{"compound": "cubic C (carbon)", "space_group": "Fd-3m", "system": "beryllium–vacancy complex (Be_C–V_C), charge -2, spin 1, about C3v symmetry, nucleus: C with 3 C at 1.51 to 1.53 Å and 1 Be at 1.73 Å, 2.96 Å from the atom with the most spin, mean of 3 alike", "method": "HSE06", "smallest-magnitude principal value of the ¹³C hyperfine tensor [MHz]": 13.0, "intermediate-magnitude principal value of the ¹³C hyperfine tensor [MHz]": 13.5, "A(¹³C) principal value (largest in magnitude) [MHz]": 22.9, "core spin-polarisation contribution to the ¹³C Fermi contact term [MHz]": -3.43}